fluorinated m-HfO₂(-111) slab with F coverage of 18.3 nm⁻², recoil ejection of HfF from the surface, collective outward-normal kick to HfF including bridging ligands, 3 Hf-O, 3 Hf-F and 1 F-Hf surface bonds, Hf 2.23 Å below the highest atom, 1.31 nm² cell, 0 K by HSE06 on r2SCAN geometries (remark: not checked against measurements) => frozen-atom removal energy (to take neutral HfF far away with every atom frozen) 19.04 eV
H/Si(110) (initially one H atop each surface Si) with 2.4 × 10¹⁴ cm⁻² of added HCl, recoil ejection of H from the surface, outermost H atom with 1 H-Si bond to the surface, recoil along the outward surface normal, 1.25 nm² cell, 0 K by HSE06 on r2SCAN geometries (remark: the same calculation in r2SCAN missed its lab check on differences between elements' cohesive energies) => frozen-atom removal energy (to take neutral H far away with every atom frozen) 3.71 eV